First-principles data

Formula  Case  Functional  Remark  Result
wurtzite GaN with Sr on 25% of the cation sites and Si on 25% of the cation sites  stress-free, one quasi-random Ga24Sr12Si12N48 cell, single domain  DFT-PBEsol  not checked against measurements  piezoelectric constant e31 -0.31 C/m²; piezoelectric constant e15 -0.23 C/m²; piezoelectric constant e31,f of a clamped film -0.50 C/m²
Al-doped polar orthorhombic Hf<sub>0.25</sub>Zr<sub>0.75</sub>O<sub>2</sub> (Pca2₁) with Al on 12.5% of cation sites and charge-compensating vacancies on 3.12% of O sites  stress-free, one quasi-random Zr21Hf7Al4O62 cell, single domain, axis 1 the long one and 3 along the polarization as counted from fluorite  DFT-PBEsol  not checked against measurements; a more distorted form of the stress-free polar phase is lower  piezoelectric constant e31 -1.87 C/m²; piezoelectric constant e32 -2.17 C/m²; piezoelectric constant e15 -0.08 C/m²; piezoelectric constant e24 0.63 C/m²